Calculated properties

We ran LDA on Ni2PtCoSi4 (Amm2) (Amm2 order with 60% unlike pairs) (remark: doubtful: it includes the strain energy of another functional's geometry) and found that its energy measured from that of the I4mm ordering with an unlike-pair fraction of 100% is 0.542 meV/atom.